Calculated properties

At the DFT (r2SCAN) level, ruthenium dinitride in Pnnm (remark: doubtful) shows an energy of formation of 0.21 eV per atom.

At the r2SCAN+D3(BJ) level, Ga₃PtMg₃Ge₂ in P6̄2m shows an energy of formation of -0.41 eV per atom.

According to DFT (PBEsol), a Sn-on-P substitution (Sn_P) in MgBaK₂P₂O₈ in P3̄m1 (1 in every 6 substituted) has a net spin moment of the cell of 1 μB and a largest spin moment on one atom of 0.442 μB.

At the DFT (LDA) level, the (010) surface of CsRbAuP in Ama2 (7.6 Å film) shows a work function of 0.06 eV.

According to r2SCAN0, an As-on-N substitution (As_N) (site 1 of 3) in N₅S₅Cl in C2/c (1 in every 20 substituted) has a calculated widest gap near the Fermi level of 2.826 eV and a calculated gap between filled and empty levels of 2.826 eV.

At the rVV10 level, a sheet of Hf3TaS2Se6 in P2/m (1 layer) shows a work function of 5.08 eV.

According to DFT (LDA), a neutral missing Tl atom (v_Tl) in TiTl₂LiCl₆ in R3̄ (40-atom supercell, referenced to the pure elements) (remark: doubtful: it includes the strain energy of another functional's geometry) has a defect formation energy of 1.03 eV.

At the DFT (r2SCAN) level, a neutral missing Ti atom (v_Ti) (14-fold site) in Al₂NiTi₆ in P6̄2m (27 atoms/cell) shows a largest shift of a host atom of 0.123 Å.

According to SOGGA, AuIrNb₆ in Pm3̄ has a volume of 16.8 Å³ per atom.

According to SevenNet-l3i5 (machine-learned potential), Al₂Cs₂P₂S in C2/m has a volume of 29.1 Å³ per atom.

At the hybrid DFT (HSE06) level, Ta3Au in P4/mmm shows a density of states within about 0.2 eV of the Fermi level of 0.641 states/eV per atom and a mean Fermi velocity of 4.790 10⁵ m/s.

According to r2SCAN+D3(BJ), a (112̄0)-oriented surface of NbZrHf₂N₄ in R3̄m (4.7-Å-thick slab) has a density of states within about 0.2 eV of the Fermi level of 0.614 states/eV per atom.

According to hybrid DFT (HSE06), a (101)-oriented surface of Mg₃Ge₂ in P4₃2₁2 (9.9-Å-thick slab) has a calculated band gap of 0.00 eV.

According to hybrid DFT (HSE06), a Rb-on-Fr substitution (Rb_Fr) in ScFrSe₂ in P6₃/mmc (1 in every 8 substituted) has a calculated widest gap near the Fermi level of 2.243 eV and a calculated gap between filled and empty levels of 2.243 eV.

At the hybrid DFT (HSE06) level, a (010)-oriented surface of InTi₂ in Cmcm (14.4-Å-thick slab) shows a calculated band gap of 0.00 eV.

At the PET-MAD-S 1.6 (machine-learned potential) level, a (010)-oriented surface of GaZn₃Sr₃ in P1̄ (11.1-Å-thick slab) shows a surface energy of 0.43 J/m².

According to N12, WTi₂ in P2₁/m has a density of states within about 0.2 eV of the Fermi level of 1.490 states/eV per atom.

According to DFT (r2SCAN), a neutral missing Au atom (v_Au) in AuCo₃N in Pm3̄m (35 atoms/cell) has a density of states within about 0.4 eV of the Fermi level of 0.546 states/eV per atom, a spin polarisation near the Fermi level of -69.22 %, a net spin moment of the cell of 36.25 μB and a largest spin moment on one atom of 1.733 μB.

At the DFT (PBEsol) level, a (001)-oriented surface of YAsTe in Pnma (4.0-Å-thick slab) shows a surface energy of 0.63 J/m².

According to DFT (r2SCAN), a (100)-oriented film of NiSr₂O₃Cl (thickness of about 8 Å, with substitution of the outermost Ni by Co) has a net moment of 0.39 μB per atom.

At the DFT (r2SCAN) level, ZrTiMoPd in F-43m shows a calculated band gap of 0.00 eV.

At the DFT (LDA) level, a Pt-on-Ag substitution (Pt_Ag) in AgCN₄H₄ in P1̄ (1 in every 4 substituted) shows a net spin moment of the cell of 1 μB and a largest spin moment on one atom of 0.468 μB.

At the r2SCAN+SOC level, Sn₂ZnY in P4/nmm (remark: doubtful: it includes the strain energy of another functional's geometry) shows an energy of formation of -0.49 eV per atom.

At the hybrid DFT (HSE06) level, BiAgBa in P6̄m2 shows a density of states within about 0.4 eV of the Fermi level of 0.064 states/eV per atom.